crystal, space group, method, rigidity modulus [GPa], E [GPa], Poisson's ratio σ, mass density [g/cm^3], bulk modulus B [GPa], elastic anisotropy index Aᵁ
YSc₃Pd₄, P4/mmm, r²SCAN, 36.4, 98.6, 0.36, 7.18, 114, 0.01